DFT results

cubic BN, Cl at an interstitial site, in the q = +1 charge state by r²SCAN → d_NN(Cl–B) 1.60 Å, shortest Cl–N distance around Cl (×2) 1.68 Å